crystal & symmetry & method & result \\
\hline
FrInTe2 & P63/mmc & HSE12s & calculated smallest direct gap 1.214 eV \\
CaTeF6 & Fm-3m & DFT-PBEsol & electron effective mass 1.12 m_e \\